Simulation summary

Compound  System  Functional  Metastable (0/+) CTL above the VBM [eV]  Metastable (0/+) CTL below the CBM [eV]  Metastable (-/0) CTL above the VBM [eV]  Metastable (-/0) CTL below the CBM [eV]
theta-aluminium oxide  Hf–Ga defect pair (HfAl–GaAl)  HSE06  5.57  1.00  5.15  1.42